Calculated properties

[r²SCAN] Ni4Zr2HfSb4 (#121): electrons per atom (filled shells, Hf 5d) = 3.1, band centre from the valence band top (filled shells, Hf 5d) = -2.36 eV, electrons per atom (filled shells, Zr 4d) = 3.2, band centre from the valence band top (filled shells, Zr 4d) = -2.35 eV, electrons per atom (filled shells, Ni 3d) = 8.9, band centre from the valence band top (filled shells, Ni 3d) = -1.91 eV
[r²SCAN] GdFe2GeP (I4mm): electrons per atom (filled shells, Ge 4s) = 1.4, band centre from the Fermi level (filled shells, Ge 4s) = -9.43 eV, electrons per atom (filled shells, Ge 4p) = 3.1, band centre from the Fermi level (filled shells, Ge 4p) = -3.60 eV, electrons per atom (filled shells, P 3p) = 3.7, band centre from the Fermi level (filled shells, P 3p) = -4.82 eV
[r²SCAN+U] TiNaCs2F6 (#12): electrons per atom (filled shells, Cs 5p) = 5.9, band centre from the valence band top (filled shells, Cs 5p) = -8.67 eV, electrons per atom (filled shells, Ti 3d) = 2.0, band centre from the valence band top (filled shells, Ti 3d) = -3.65 eV, electrons per atom (filled shells, F 2p) = 5.7, band centre from the valence band top (filled shells, F 2p) = -5.46 eV
[r²SCAN] SnRh2La (#166): electrons per atom (filled shells, Sn 5s) = 1.3, band centre from the Fermi level (filled shells, Sn 5s) = -8.22 eV, electrons per atom (filled shells, Sn 5p) = 2.7, band centre from the Fermi level (filled shells, Sn 5p) = -3.25 eV
[r²SCAN] Ag8In2Al (C2/m): electrons per atom (filled shells, Al 3p) = 2.6, band centre from the Fermi level (filled shells, Al 3p) = -3.18 eV
[r²SCAN+rVV10] Zn2Cd2CsAs3 (#99): electrons per atom (filled shells, Cs 5p) = 6.0, band centre from the valence band top (filled shells, Cs 5p) = -9.15 eV, electrons per atom (filled shells, Cd 4d) = 10, band centre from the valence band top (filled shells, Cd 4d) = -9.10 eV, electrons per atom (filled shells, Zn 3d) = 10, band centre from the valence band top (filled shells, Zn 3d) = -7.35 eV
[r²SCAN] Fe6Ge2N (#123): electrons per atom (filled shells, N 2p) = 4.3, band centre from the Fermi level (filled shells, N 2p) = -6.84 eV
[r²SCAN] AuKCs2F6 (#225): electrons per atom (filled shells, Cs 5p) = 5.9, band centre from the valence band top (filled shells, Cs 5p) = -6.53 eV, electrons per atom (filled shells, K 3p) = 6.0, band centre from the valence band top (filled shells, K 3p) = -11.23 eV, electrons per atom (filled shells, Au 5d) = 8.7, band centre from the valence band top (filled shells, Au 5d) = -3.52 eV